Formula; Space group; System; Method; Remark; Result
monoclinic Ga₂O₃; -; Cd_Ga center, charge 0, spin 1/2, on the Ga site with 6 O at a mean 2.00 Å, about C1 symmetry, nucleus: O with 3 Ga at 1.86 to 2.07 Å and 1 Cd at 2.21 Å, 4.35 Å from the atom with the most spin; DD-PBE0 on HSE06 geometries; -; "a_iso(¹⁷O) -23.7 MHz; ¹⁷O dipolar hyperfine coupling T (A∥ = a_iso + 2T) -17.6 MHz; quadrupolar coupling constant χ of oxygen-17 -2.30 MHz; ∫(ρ↑ − ρ↓) dV over the atom's Voronoi cell 0.103 electrons"
ZrHfO₄; #2; Pdᵢ center, atomically ordered alloy, each species in equilibrium with its pure elemental phase; HSE06; "a lower state may be missing; a hybrid suits this metal reservoir poorly; not checked against measurements"; "formation energy with the Fermi level at midgap 3.24 eV; stable charge state q at midgap EF 2 e; defect formation energy of the +3 charge state for EF at the valence band edge -2.48 eV; defect formation energy of the +2 charge state for EF at the valence band edge -2.21 eV; defect formation energy of the +1 charge state for EF at the valence band edge 0.81 eV; defect formation energy of the 0 charge state for EF at the valence band edge 3.94 eV"
amorphous Ga-Zn oxide (Ga:Zn = 1:1); -; "O atom (bonded to 1 Ga and 2 Zn; 3.16 Å from the defect) at interstitial H (charge -1; as H on metal; nearest metals Zn at 1.6 Å, Zn at 1.8 Å, Ga at 2.9 Å, Zn at 3.2 Å and Zn at 3.3 Å)"; LAK on r2SCAN geometries; "such values missed their lab check; a learned potential made the glass; usually not the lowest form at this charge"; oxygen-17 quadrupolar coupling C_Q 4.30 MHz
amorphous In-Zn oxide (In:Zn = 1:2); -; O atom (bonded to 2 In and 2 Zn at 2.08 to 2.20 Å), defect-free, quenched sample 6; LAK on r2SCAN geometries; "such values missed their lab check; a learned potential made the glass"; oxygen-17 quadrupolar coupling C_Q -2.58 MHz
rearranged form of amorphous Si₃N₄ with F and NH, after adsorbing 6.9 HF per nm²; -; A = 1.16 nm² per surface cell; r2SCAN+rVV10; "a rebuilt layer, which a real surface needn't reach; from a provisional projection; one patch of a glass that a learned potential made"; "ICOHP(F-Si), mean for added F bonded to 1 Si -8.83 eV; mean ICOBI per F–Si bond, added F with 1 Si neighbors 0.65"
the reaction SiH2Cl2* → SiHCl2* + H* on Si-terminated TaSi2(10-12) precovered with 11.8 Si per nm²; -; 1.53 nm² cell; harmonic transition-state theory on RPBE//rev-vdW-DF2; -; "log10 of the reverse reaction rate per site in s⁻¹ at unit coverages and 300 °C -4.8; log10 of the probability of reaction per surface impingement from the gas at 300 °C -13.3"
[Cu(C₂H₆O₂)(H₂O)₂]⁺(aq); -; "T-shaped, singlet, ligand bound by 1 alcohol OH, protonated at alcohol O and coordinated alcohol O; ligand, in any protonation state: ethylene glycol"; ωB97M-V/SMD//B3LYP-D4 with 12 explicit outer waters; -; combined IAO charge of all outer-sphere H2O molecules 0.30 e
gaseous Ta(NtBu)F; -; name: (tert-butylimido)fluorotantalum; binary-encounter-Bethe (BEB) theory on G0W0 levels//ωB97X-D3(BJ); "not checked against measurements; spin-contaminated"; "total EI cross section (50 eV) 19.5 Å²; total EI cross section (70 eV) 20.5 Å²; total EI cross section (100 eV) 19.9 Å²; total EI cross section (200 eV) 15.9 Å²; total EI cross section (500 eV) 9.38 Å²; total EI cross section (1000 eV) 5.70 Å²"